We ran PBEsol on rescaled r2SCAN geometries (VASP) on B_Si at the (4,1) SF on (0001) in C1 Si1 (P6_3mc) (4H polytype, Zhdanov numbers counted towards the Si face, charge -1, relative to its hexagonal site in the bulk on the polar fault's lower-energy side) (remark: not checked against measurements; uncertain by about 0.005 eV from the potential step across the fault) and found that its site energy at 0.3 Å from the fault center toward the cation face (cubic stacking) is -0.008 eV, its site energy E_site in cubic (ABC) stacking at a distance of 2.2 Å from the central plane of the fault in the anion-face direction is 0.052 eV and its site energy ΔE in a hexagonal (h) stacking environment, 2.8 Å from the centre of the planar defect towards the cation-terminated face is -0.051 eV. We ran PBEsol on rescaled r2SCAN geometries (VASP) on Ag occupying an interstitial site at a (111) extrinsic fault in Ge (Fd-3m) (charge +1, relative to its lowest site in the bulk) (remark: not checked against measurements) and found that its E_site at d = 0.4 Å from the fault center (next to 4 Ge) is -0.048 eV and its E_site at d = 3.3 Å from the fault center (next to 6 Ge) is -0.171 eV. We ran HSE06 on r2SCAN geometries (VASP) on interstitial Ar at the intrinsic stacking fault on (111) in Si (Fd-3m) (charge 0, relative to its lowest site in the bulk) (remark: not checked against measurements) and found that its E_site at d = 1.6 Å from the fault center (next to 6 Si) is -1.677 eV.